DFT results

Crystal  Space group  Functional  Result
Ni5P2Th  Immm, #71  DFT-r2SCAN  shear modulus of elasticity 69 GPa; Young's modulus of elasticity 183 GPa
Ca2Fe7O11  C2/m, #12  DFT-HSE06  theoretical Eg^dir 1.05 eV
BCu3S4  I-42m, #121  DFT-r2SCAN  incompressibility 103 GPa
Al2GeN4Zn (010)  Pmn21, #31  DFT-r2SCAN  VBM depth below vacuum 5.5 eV